- reduced-density amorphous InGaZnO4 (ρ = 4.75 g cm⁻³), Zn atom (bonded to 4 O at 1.92 to 2.07 Å), defect-free, quenched sample 8: LAK on r2SCAN geometries (remark: such values missed their lab check; a learned potential made the glass) ⁶⁷Zn C_Q 22.7 MHz